At the r2SCAN with semicore states level, a Ga atom (bonded to 4 O at 1.80 to 1.85 Å) in melt-quenched amorphous InGaZnO₄ (quench rate 3 K/ps) (non-defective cell, melt-quench realization 4) (remark: such values missed their lab check; a learned potential made the glass) shows a ⁷¹Ga quadrupole coupling C_Q (eQV_zz/h) of 12.2 MHz.